{"compound": "zinc-blende AlAs", "space_group": "F-43m", "system": "interstitial B, charge +1", "method": "r2SCAN", "B–Al distance (3rd to 4th nearest Al atoms) [angstrom]": 3.17, "radial force constant per pair for the 3rd to 4th shortest B–Al distances [eV/Å²]": 0.6}
{"compound": "aluminum nitride", "system": "boron atom occupying a nitrogen lattice site (BN), charge -2", "method": "HSE06", "interatomic separation r(B-Al) for the 3 Al atoms closest to B [angstrom]": 1.91, "B–Al bond-stretching force constant (3 nearest Al neighbours) [eV/Å²]": 15.4, "4th shortest B–Al interatomic distance [angstrom]": 1.97, "B–Al stretching force constant for the 4th nearest Al atom [eV/Å²]": 11.6}